Calculated properties

| formula | space group | functional | remark | energy of mixing ΔE_mix (reference states: KNaTeBr6 and KNaTeCl6, both in space group P312) [meV/atom] |
|---|---|---|---|---|
| KNaTeBr2Cl4 | #5 | HSE06 | doubtful: it includes the strain energy of another functional's geometry | -0.209 |